| Compound | Symmetry | Case | Functional | Result |
|---|---|---|---|---|
| TeSe | P1 | interstitial O | the study of a defect (r2SCAN+rVV10, against HSE06's band edges) | defect's formation energy in mid-gap, under the growth that favours it 1.12 eV; interstitial's formation energy in mid-gap, from its element -0.55 eV |
| Y4C7 | P21/c, monoclinic | Li_{i} center | the study of a defect (r2SCAN, against HSE06's band edges) | defect's formation energy in mid-gap, under the growth that favours it 0.21 eV; interstitial's formation energy in mid-gap, from its element 0.21 eV |
| Sr4Ti3O10 | I4/mmm | Mg on Ti's site | the study of a defect (r2SCAN, against HSE06's band edges, with one trapped carrier's self-interaction removed) | defect's formation energy in mid-gap, under the growth that favours it 0.20 eV |
| ordered CdTe0.75Se0.25 | Pmm2, orthorhombic | As_{Se} center | the study of a defect (r2SCAN+rVV10, against HSE06's band edges) | defect's formation energy in mid-gap, under the growth that favours it 0.50 eV |
| calcium ferrite-type CaAl2O4 | - | Ca_{i} center | the study of a defect (r2SCAN, against HSE06's band edges) | defect's formation energy in mid-gap, under the growth that favours it 7.51 eV; interstitial's formation energy in mid-gap, from its element 6.43 eV |
| SnTiO4 | Cmmm, orthorhombic | Co_{Ti} center | the study of a defect (r2SCAN, against HSE06's band edges) | defect's formation energy in mid-gap, under the growth that favours it 1.34 eV |
| BiSbTe3 | R3m, rhombohedral | Mg_{i} center | the study of a defect (r2SCAN+rVV10, against HSE06's band edges) | defect's formation energy in mid-gap, under the growth that favours it 1.01 eV; interstitial's formation energy in mid-gap, from its element -0.83 eV |
| titanium trisulphide (TiS3) | P21/m, monoclinic | Na_{i} center | the study of a defect (r2SCAN+rVV10, against HSE06's band edges) | defect's formation energy in mid-gap, under the growth that favours it 1.15 eV; interstitial's formation energy in mid-gap, from its element -1.08 eV |
| YZrO3 | C2 | interstitial N | the study of a defect (r2SCAN, against HSE06's band edges) | defect's formation energy in mid-gap, under the growth that favours it 0.74 eV; interstitial's formation energy in mid-gap, from its element -3.04 eV |
| SnZr3O8 | P-43m, cubic | Cl_{i} center | the study of a defect (r2SCAN, against HSE06's band edges) | defect's formation energy in mid-gap, under the growth that favours it 6.18 eV; interstitial's formation energy in mid-gap, from its element 4.98 eV |
| Sn3BaO4 | P-62c, hexagonal | Cl_{i} center | the study of a defect (r2SCAN, against HSE06's band edges, with one trapped carrier's self-interaction removed) | defect's formation energy in mid-gap, under the growth that favours it 2.80 eV; interstitial's formation energy in mid-gap, from its element 0.33 eV |
| zinc orthosilicate (Zn2SiO4) | Pbca, orthorhombic | Ga_{Si} center | the study of a defect (r2SCAN, against HSE06's band edges, with one trapped carrier's self-interaction removed) | defect's formation energy in mid-gap, under the growth that favours it 1.72 eV |
| tungstenite (tungsten(IV) sulfide) | P63/mmc, hexagonal | Ru_{W} center | the study of a defect (r2SCAN+rVV10, against HSE06's band edges) | defect's formation energy in mid-gap, under the growth that favours it 2.37 eV |
| zinc titanium nitride (ZnTiN2) | Pna21, orthorhombic | Al_{Ti} center | the study of a defect (r2SCAN, against HSE06's band edges) | defect's formation energy in mid-gap, under the growth that favours it 0.56 eV |
| ZnMgSi2As4 | I-4, tetragonal | Bi_{Si} center | the study of a defect (r2SCAN, against HSE06's band edges) | defect's formation energy in mid-gap, under the growth that favours it 1.35 eV; defect's formation energy in mid-gap on its cheapest site, under the growth that favours it 1.35 eV |
| ZrOSe | P213 | interstitial Na | the study of a defect (r2SCAN, against HSE06's band edges) | defect's formation energy in mid-gap, under the growth that favours it 4.22 eV; mid-gap cost of interstitial Na from its element 2.49 eV |